DFT results

formula  case  functional  remark  result
single Ni atom on S-deficient freestanding monolayer 1T-HfS2, with a closest pair of S atoms removed from the top and bottom surfaces  -  RPBE on r²SCAN+rVV10 geometries  not checked against measurements  energy barrier for passing through the monolayer from the landing site 1.42 eV
cubic rocksalt (B1) AlN with 16.7% boron substitution on the cation sublattice  no applied stress, one SQS realization with cell contents Al40B8N48  r²SCAN+rVV10  not checked against measurements  unit-cell parameter a 4.041 Å
an O vacancy near the interface of SiO2 on 4H-SiC(11-20)  0.6 Å into the amorphous SiO2 from interface 2, at a site bonded to 1 C + 1 Si  HSE06  one site in one model  total spin magnetization in charge state +2 0.00 μ_B; smallest C-Si spacing across the vacancy for defect charge +2 3.79 Å
InGaZnO4 (amorphous, low density, 4.75 g/cm³)  O atom (neighbours Ga at 1.85 Å (which has 4 O), Zn at 2.01 Å (3 O), In at 2.06 Å (4 O)), defect-free, melt-quenched sample 2, broadened by 1 eV, energy scale aligned to the experimental peak of ZnO  LAK with a full core hole on r²SCAN geometries  such values missed their lab check; a learned potential made the glass  O K-edge XANES onset energy at σ = 0.25 Mb 531.61 eV; center of gravity of the O K-edge absorption from 528 to 548 eV 538.27 eV; photon energy of the 1st of 2 absorption maxima at the oxygen K edge 532.8 eV; O K-edge absorption peak energy (2nd of 2 peaks) 535.2 eV